DFT results

crystal, symmetry, system, functional, remark, result, lab value
Y3RuGa3Ge2, P-62m, "(10-10) surface, 11.9 Å film", PBEsol, -, E_vac − E_F 3.22 eV, -
trirutile VTa2O6, -, "Mo substituting for Ta, site fraction 1/8", mBEEF, not the ground state, cell spin magnetic moment 13 Bohr magnetons; highest spin moment of any atom 2.386 Bohr magnetons, -
RhKCs2F6, Fm-3m, "(110) surface, film 12.7 angstroms in thickness", HSE06, -, calculated smallest direct gap 4.260 eV, -
In7AsSb6, I-4m2, "Sn substituting for In (site 2 of 4), site fraction 1/14", LDA, doubtful: it includes the strain energy of another functional's geometry, substitution energy E_sub 0.79 eV, -
WTaSi4, C2/m, "neutral Si monovacancy (next to 5 Si, 2 Ta and 3 W), 36-atom simulation cell, with respect to the elemental phases", r2SCAN+SOC, doubtful: it includes the strain energy of another functional's geometry, formation enthalpy 2.82 eV, -
InCoRhSc, F-43m, -, optB88-vdW, -, mean density of states in a window of roughly ±0.4 eV centred on E_F 0.491 states/eV per atom, -
Pd4YP2, P4_2/mnm, "neutral P monovacancy, 28-atom simulation cell, with respect to the elemental phases", PBEsol, -, formation enthalpy 2.35 eV, -
AgAlO2, P63/mmc, "Ni substituting for Ag, 1 in 8", HSE06, -, calculated largest E_g near the Fermi energy 1.489 eV; calculated HOMO-LUMO energy gap ΔE_HL 1.489 eV; cell spin magnetic moment 1 Bohr magnetons; highest spin moment of any atom 0.771 Bohr magnetons, "undoped AgAlO2 (orthorhombic β, Pna21): band gap = 2.95 eV"
HgTe, P3_221, "Fe substituting for Hg, site fraction 1/12", PBEsol+SOC, -, cell spin magnetic moment 3.986 Bohr magnetons; highest spin moment of any atom 3.229 Bohr magnetons; highest atom-resolved orbital moment m_L in absolute value 0.190 Bohr magnetons, -
Nb2Au, P4/nmm, "(100) surface, 5.0 Å film", PBEsol, -, E_vac − E_F 3.95 eV, -
Ga2GeO5, Pnnm, "vanadium substituting for Ge, site fraction 1/4", r2SCAN, -, cell spin magnetic moment 1 Bohr magnetons, -
RaSr2S3, P-3m1, -, HSE06, -, calculated largest E_g near the Fermi energy 3.290 eV; calculated HOMO-LUMO energy gap ΔE_HL 3.290 eV, -
FeCo2Si, Fm-3m, "Cu substituting for Fe, site fraction 1/8", vdW-DF2, -, mean density of states in a window of roughly ±0.4 eV centred on E_F 1.024 states/eV per atom; spin polarisation in the vicinity of the Fermi level -60.09 %; cell spin magnetic moment 39.22 Bohr magnetons; highest spin moment of any atom 2.810 Bohr magnetons, -
ordered Mg0.25Cd0.75S0.5Se0.5, R3m, "(11-20) surface, film 4.2 angstroms in thickness", r2SCAN+D3(BJ)-ATM, -, ionisation energy 6.25 eV, -
InZn5Zr6, Immm, -, PBEsol, -, volume per atom 18.4 Å3/atom, -
ordered Hf0.5Ti0.5SiO4, Pm, "N substituting for O (site 8 of 8), site fraction 1/32", r2SCAN+D3(BJ)-ATM, -, cell spin magnetic moment 1 Bohr magnetons; highest spin moment of any atom 0.668 Bohr magnetons, -
Au2SbTe, R-3m, -, PBEsol, -, Debye characteristic temperature from elastic data 159.2 K, -
Bi2In6Ni, P-62m, "(10-10) surface, film 6.9 angstroms in thickness", LDA, -, E_vac − E_F 4.32 eV, -
GaCsP, Immm, "(100) surface, film 7.7 angstroms in thickness", MGGAC, -, calculated band gap 1.14 eV, -
Ba2Bi2Se5, P-3m1, "Te substituting for Se (next to 3 Bi), 1 in 20", r2SCAN+D3(BJ), -, substitution energy E_sub 0.15 eV, -
AlTl2NaF6, Fm-3m, "Zn substituting for Tl, site fraction 1/8", HSE06, -, calculated largest E_g near the Fermi energy 2.741 eV; calculated HOMO-LUMO energy gap ΔE_HL 1.899 eV; cell spin magnetic moment 1 Bohr magnetons; highest spin moment of any atom 0.338 Bohr magnetons, -
CsLiMnTe2, I-4m2, "Cu substituting for Mn, 1 in 5", r2SCAN+rVV10, not the ground state, calculated largest E_g near the Fermi energy 1.275 eV; calculated HOMO-LUMO energy gap ΔE_HL 0.000 eV, -
AlPd4YMg2, R-3m, -, PBEsol, -, mean density of states in a window of roughly ±0.2 eV centred on E_F 0.407 states/eV per atom; modulus of rigidity (Hill average) 33.51 GPa; Young's modulus E in the Hill approximation 91.28 GPa; second-order elastic constant C11 180.3 GPa; second-order elastic constant C12 85.71 GPa; second-order elastic constant C13 79.99 GPa, -
ordered GeSb2S0.5Te3.5, Pm, -, HSE06, -, calculated band gap 0.52 eV, -
Al2B4SbAs5, Cm, -, r2SCAN, -, ΔE_f 0.03 eV per atom, -
TaVIrCo2, Cmmm, -, PET-OMat-S (machine-learned potential), -, ΔE_f -0.28 eV per atom, -
Ta3Ba4LiO12, Im-3m, "neutral Ba monovacancy, 40-atom simulation cell, with respect to the elemental phases", LDA, doubtful: it includes the strain energy of another functional's geometry, formation enthalpy 9.53 eV, -
Co4Cr, I4/m, -, PBEsol, doubtful, frequency of the lowest Γ-point optical mode (negative values denote imaginary frequencies) 203.1 cm⁻¹, -
ScLuS2Br2, Pmm2, "sheet, thickness 1 layer", r2SCAN, -, calculated band gap 2.62 eV, -
CsCl-type UAs, -, "(110) surface, film 7.3 angstroms in thickness", r2SCAN, -, net magnetic moment μ 1.50 μ_B/atom, -
Bi2STeCl2, P3m1, -, rVV10, -, second-order elastic constant C13 17.56 GPa; second-order elastic constant C33 28.44 GPa; second-order elastic constant C44 11.40 GPa; polycrystalline Poisson's ratio ν (Hill average) 0.291, -
Ag2MgSiTe4, I-42m, -, LDA, -, hole effective mass (harmonic mean over directions) 0.170 m₀, -